Simulation summary

Tetraisopropoxohafnium adsorbed on a full inhibitor layer of acetic acid (bound by AcOH + OH* → C2H3O2* + H2O; 3.4 per nm²) on a-SiO<sub>2</sub> (4.1 OH/nm²) (surface cell area 1.45 nm², p = 10 Pa) was studied in transition-state theory on rev-vdW-DF2//r2SCAN+rVV10 (remark: not checked against measurements; one patch of a glass that a learned potential made; the slab has a lower form; with estimated vibrations), where its log₁₀ of the equilibrium fractional surface coverage of the undissociated molecule at 250 °C, reactions excluded equals -6.9.